Sc6CrTe2 (space group P-62m), S_Te, 1 out of 6; LDA (remark: doubtful: it includes the strain energy of another functional's geometry); substitution energy -0.75 eV
FePtPdCu (space group I-4m2), Co substituting for Pd, 1 in 8; PET-OMat-S (machine-learned potential); substitution energy 0.43 eV